- ordered Mg₀.₅Cd₀.₅ZnSiO₄ [C2, no. 5]: PBEsol (remark: doubtful) hole mass (harmonic mean over directions) 2.805 m_e
- ordered In₀.₅Ga₀.₅Se [R3m, no. 160], 2D sheet, 4-layer: PBE+D3(BJ) hole mass (harmonic mean over directions) 1.327 m_e
- BaPbTiSnO₆ [Pm, no. 6]: PBE (remark: doubtful) hole mass (harmonic mean over directions) 1.482 m_e
- gamma-GaSe [R3m], sheet, 2 layers: LDA hole mass (harmonic mean over directions) 2.302 m_e
- Tl₃AsSe₂S [Cm, no. 8]: r2SCAN hole mass (harmonic mean over directions) 0.446 m_e, energy of mixing from Tl3AsSe3 and Tl3AsS3 in the R3m structure 1.772 meV/atom
- ordered Sb₂S₁.₅Se₁.₅ [Pmn2₁, no. 31]: GLLB-SC hole mass (harmonic mean over directions) 0.941 m_e
- Rb2O6IBr [R3m]: WC hole mass (harmonic mean over directions) 0.929 m_e, highest zone-centre vibration of the computed cell 728.0 cm⁻¹, energy of mixing from RbO3Br and RbO3I in the R3m structure 16.26 meV/atom
- InTe [P-6m2, no. 187], 2D sheet, layer count 1: LDA hole mass (harmonic mean over directions) 3.178 m_e
- ScGe₂SbS₅ [P3m1, no. 156]: r2SCAN hole mass (harmonic mean over directions) 0.818 m_e
- MgCl₂ [Pmma, no. 51]: r2SCAN+D3(BJ) (remark: doubtful) hole mass (harmonic mean over directions) 1.340 m_e
- molybdite (MoO₃), 2D sheet, 2-layer: r2SCAN+rVV10 hole mass (harmonic mean over directions) 1.154 m_e
- SnGe₂N₄ [P2₁/m, no. 11]: PBEsol (remark: doubtful) hole mass (harmonic mean over directions) 5.601 m_e
- In₂AlPAs₂ [P3m1, no. 156]: PBEsol+D3 hole mass (harmonic mean over directions) 0.087 m_e
- Sn₆TeSSe₁₀, 2D sheet: PBEsol hole mass (harmonic mean over directions) 0.373 m_e, energy of mixing from Sn3SSe5 and Sn3TeSe5 as such sheets 0.184 meV/atom
- BiScSTe₂ [R3m, no. 160], 2D sheet, layer count 1: PBE+D3(BJ) hole mass (harmonic mean over directions) 0.383 m_e
- ordered Si₀.₅Ge₀.₅O₂ [Pnc2, no. 30]: r2SCAN (remark: doubtful) hole mass (harmonic mean over directions) 1.031 m_e
- ZrAsBr [P3m1, no. 156], 2D sheet, 2-layer: LDA (remark: doubtful) hole mass (harmonic mean over directions) 0.824 m_e
- Bi₃SbSeTe₅ [Cm, no. 8], 2D sheet, 2-layer: rVV10 hole mass (harmonic mean over directions) 0.223 m_e
- YLuSi₂O₇ [C2, no. 5]: PBEsol hole mass (harmonic mean over directions) 2.569 m_e
- ordered Mg₀.₁₂₅Zn₀.₈₇₅S [P3m1, no. 156]: PBE+D3 hole mass (harmonic mean over directions) 0.458 m_e
- Si₂SnC [P31m, no. 157]: PBE hole mass (harmonic mean over directions) 0.259 m_e
- ordered Cs₀.₅K₀.₅HF₂ [I422, no. 97]: PBE hole mass (harmonic mean over directions) 2.987 m_e
- ordered Sr₀.₅Ca₀.₅CO₃ [Pmc2₁, no. 26]: TPSS hole mass (harmonic mean over directions) 3.978 m_e
- HfSnSi₂O₈ [P1, no. 1]: PBE hole mass (harmonic mean over directions) 1.775 m_e, energy of mixing from SnSiO4 and HfSiO4 in the C2 structure 10.34 meV/atom